Computed values

At the r2SCAN meta-GGA level, the (10-10) surface of AlCa₃Na₃Sb₄ (space group P6₃mc) (remark: on (10−10), C next to Ca and Na, H to Ca, Na and Sb) shows a dissociation barrier of adsorbed CH₄ (r2SCAN) of 1.50 eV, a r2SCAN CH₄(g) dissociative chemisorption barrier of 1.299 eV and an ETS for CH₄ dissociation in r2SCAN of 1.30 eV.